| formula | space group | method | remark | lowest zone-centre optic mode frequency (negative when imaginary) [cm-1] |
|---|---|---|---|---|
| Hf2 Mg3 N6 Ta1 | C2/m | PET-MAD-S 1.6 (machine-learned potential) | - | 118.3 |
| Cr2Pd6Ni | Fmmm | PBEsol | not the ground state | 114.7 |
| Au2 P1 Sr1 | I-4m2 | r2SCAN | - | 65.66 |
| Cr3 Rh4 | I4/mmm | PBEsol | - | 46.86 |